DFT results

Formula, System, Theory, Remark, "Energy of formation from the perovskites, 0.75 SrTiO3 + 0.25 SrZrO3 [meV per formula unit]"
Zr-alloyed SrTiO3 perovskite with 1 Zr on the Ti sublattice per 4 formula units, stress-free, LDA, not checked against measurements, 65.8